Formula, Symmetry, Case, Theory, Remark, Result
tetragonal NiCo8, I4/mmm, "neutral point defect V_Co (next to 11 Co and 1 Ni), Ni-rich environment, 27 atoms per supercell", HSE06, doubtful: it includes the strain energy of another functional's geometry, formation energy E_f 1.3 eV
cubic Mo3Ta, Fm-3m, "(110) face, 8.9-Å-thick slab", PET-OMAD-S (machine-learned potential), -, E_surf 3.0 J/m2
tetragonal Sn3CdSe4, P4/mmm, -, PET-MAD-S 1.6 (machine-learned potential), -, ΔEf -0.5 eV per atom
orthorhombic PtTa8, Fmmm, "point defect Ti_Ta (next to 8 Ta), substituted fraction x = 1/32", PBEsol, -, substitution energy 0.1 eV
orthorhombic NiRu2, Cmcm, "(001) face, 10.5-Å-thick slab", r²SCAN, -, E_surf 2.5 J/m2
tetragonal GaAgPt2, P4/mmm, "neutral point defect Pt_i, cell size N_atoms = 32", PBEsol, -, electronic DOS in a window of about ±0.4 eV centered on the Fermi energy 0.286 states/eV per atom
rhombohedral GaNi2GeO6, R3, "point defect In_Ga, substituted fraction x = 1/4", LDA, -, electronic DOS in a window of about ±0.4 eV centered on the Fermi energy 0.284 states/eV per atom; spin polarisation near the Fermi level 56.16 %; total spin moment per cell 11.93 Bohr magnetons; maximum local spin moment 1.258 Bohr magnetons
rhombohedral potassium azide, R-3m, -, optB88-vdW, -, mh* (harmonic average over directions) 2.101 m_0; second-order elastic constant C11 21.98 GPa; second-order elastic constant C12 13.66 GPa; second-order elastic constant C13 20.94 GPa; second-order elastic constant C33 62.30 GPa
tetragonal ZrTi2CrN4, I4/mmm, -, AM05, -, electronic DOS in a window of about ±0.4 eV centered on the Fermi energy 0.488 states/eV per atom; spin polarisation near the Fermi level 15.10 %; maximum local spin moment 2.457 Bohr magnetons
Ba8AuAg3, R-3m, "neutral Au-on-Ag antisite, 24-atom cell, from the pure elements", r2SCAN+D4+SOC, doubtful: it includes the strain energy of another functional's geometry, formation energy E_f -1.3 eV
tetragonal La8Ge5Sb, I-4, "neutral point defect V_La (3-fold site), cell size N_atoms = 28", PBEsol, doubtful, electronic DOS in a window of about ±0.4 eV centered on the Fermi energy 0.637 states/eV per atom
monoclinic HfPbTl2Se4, C2/c, "neutral point defect Hf_i, 32-atom supercell, referenced to the pure elements", rev-vdW-DF2, doubtful: it includes the strain energy of another functional's geometry, formation energy E_f 2.4 eV